At the r2SCAN level, AgAuS2 (space group P21/c) shows a volume of 20.5 Å³/atom.